Simulation summary

Within BEEF-vdW, a neutral H interstitial in CdAs2 (P41212) (24-atom cell, As-rich) (remark: doubtful) is found to have a defect formation enthalpy ΔH_f of 1.13 eV.
A neutral missing Ni atom (site 2 of 2) in G-phase Ti6Ni7Al16 (29-atom cell, from the pure elements) was studied in DFT-HSE06 (remark: doubtful: it includes the strain energy of another functional's geometry), where its defect formation enthalpy ΔH_f equals 2.72 eV.
A neutral Hf-on-Rh antisite in Hf3Rh2In3 (P31m) (48-atom cell, from the pure elements) was studied in r2SCAN-L (remark: doubtful: it includes the strain energy of another functional's geometry), where its defect formation enthalpy ΔH_f equals 3.67 eV.
A neutral Te-on-Zn antisite defect (site 6 of 7) in CdZn7SeTe7 (P1) (32-atom cell, from the pure elements) was studied in DFT-HSE06 (remark: doubtful: it includes the strain energy of another functional's geometry), where its defect formation enthalpy ΔH_f equals 3.16 eV.
A neutral Ga-on-Al antisite defect (site 2 of 2) in GaAl2B3N6 (Pm) (24-atom cell, from the pure elements) was studied in DFT-HSE06, where its defect formation enthalpy ΔH_f equals 1.97 eV.
A neutral Sn-on-Si antisite defect (site 4 of 5) in Sn7Si5 (Pm) (24-atom cell, Si-rich) was studied in r2SCAN+rVV10 (remark: doubtful: it includes the strain energy of another functional's geometry), where its defect formation enthalpy ΔH_f equals -0.43 eV.
A neutral Co-on-Ge antisite (next to 3 Co, 2 Ge and 6 Pd) in PdCoGe (P-62m) (27-atom cell, from the pure elements) was studied in DFT-HSE06 (remark: not the ground state; doubtful: it includes the strain energy of another functional's geometry), where its defect formation enthalpy ΔH_f equals 0.67 eV.
Within r2SCAN+SOC, a neutral missing Te atom (site 1 of 5) in La4BiTe7 (P-4m2) (24-atom cell, from the pure elements) (remark: doubtful: it includes the strain energy of another functional's geometry) is found to have a defect formation enthalpy ΔH_f of 1.86 eV.
A neutral Ta-on-Ti antisite defect (site 4 of 4) in Ti4TaRu3Cu2 (Cm) (30-atom cell, from the pure elements) was studied in DFT-r2SCAN, where its defect formation enthalpy ΔH_f equals 0.76 eV.
Within DFT-HSE06, a neutral S-on-Pb antisite defect (site 1 of 3) in Pb3Cd3S5Se (P1) (24-atom cell, from the pure elements) (remark: doubtful: it includes the strain energy of another functional's geometry) is found to have a defect formation enthalpy ΔH_f of 2.12 eV.
Within DFT-PBEsol, a neutral missing Pd atom (site 1 of 4) in Sc2HfPd9 (P4/mmm) (24-atom cell, from the pure elements) is found to have a defect formation enthalpy ΔH_f of 2.24 eV.
A neutral missing Ge atom in BeAcGeH (P3m1) (36-atom cell, from the pure elements) was studied in DFT-HSE06 (remark: doubtful: it includes the strain energy of another functional's geometry), where its defect formation enthalpy ΔH_f equals 3.87 eV.